First-principles data

Ir2Co2Fe (P6_3/mmc, #194) / r²SCAN with spin-orbit coupling in second variation / orbital contribution μL to the moment of the most magnetic atom in r²SCAN 0.095 μ_B
Fe2MnTa3 (P-3m1, #164) / r²SCAN with spin-orbit coupling in second variation / orbital contribution μL to the moment of the most magnetic atom in r²SCAN 0.040 μ_B
MnLuSi (Pnma, #62) / r²SCAN with spin-orbit coupling in second variation / orbital contribution μL to the moment of the most magnetic atom in r²SCAN -0.005 μ_B
ReMnCl6 (R-3, #148) / r²SCAN with spin-orbit coupling in second variation / orbital contribution μL to the moment of the most magnetic atom in r²SCAN 0.007 μ_B
MnLu2O2I4 (P-4m2, #115) / r²SCAN with spin-orbit coupling in second variation / orbital contribution μL to the moment of the most magnetic atom in r²SCAN 0.029 μ_B
ReMnF6 (C2/m, #12) / r²SCAN with spin-orbit coupling in second variation / orbital contribution μL to the moment of the most magnetic atom in r²SCAN 0.007 μ_B
MAB phase manganese aluminum boride / r²SCAN with spin-orbit coupling in second variation / orbital contribution μL to the moment of the most magnetic atom in r²SCAN 0.005 μ_B
Co2BiTe (P-6m2) / r²SCAN with spin-orbit coupling in second variation / orbital contribution μL to the moment of the most magnetic atom in r²SCAN 0.055 μ_B
Sr2MnI2F4 (I4/mmm) / r²SCAN with spin-orbit coupling in second variation / orbital contribution μL to the moment of the most magnetic atom in r²SCAN 0.000 μ_B
CoIr (P4/mmm) / r²SCAN with spin-orbit coupling in second variation / orbital contribution μL to the moment of the most magnetic atom in r²SCAN 0.061 μ_B
CrAgK2Cl6 (P-3m1, #164) / r²SCAN with spin-orbit coupling in second variation / orbital contribution μL to the moment of the most magnetic atom in r²SCAN -0.018 μ_B